At the HSE06 hybrid DFT level, MoMgZn2 (space group P4/mmm) (on the lattice of MoAgZn2) shows a calculated band gap of 0.00 eV.

According to PBEsol+DMFT, manganese monoselenide (MnSe) (space group Pmc2_1, #26) (fixed MnS cell) (remark: doubtful: a control may not isolate what it is meant to, or may not be quite as described) has a calculated band gap of 1.84 eV. As measured, unstrained MnSe (NaCl type, Fm-3m) has a band gap of 2.5 eV.

According to HSE03+SOC, tetragonal barium tungsten oxide has a calculated band gap of 6.02 eV.

At the DD-r2SCANH level, Cs2RbRhCl6 (space group Fm-3m) (+3% shear strain between [110] and [001]) shows a calculated band gap of 5.50 eV.

At the DFT-LDA level, SrAuSn (space group P4/nmm, #129) (fixed SrRhSn cell) shows a calculated band gap of 0.00 eV.

According to HSE06 hybrid DFT, CaSiPAs (space group I2_12_12_1, #24) has a calculated band gap of 1.82 eV.

According to GAM, MgPd3Ag2 (space group P-3m1) has a calculated band gap of 0.00 eV.

According to HSE12s, Sn3Si6C (space group Imm2, #44) (biaxially strained by +2% in the (001) plane) has a calculated band gap of 0.00 eV.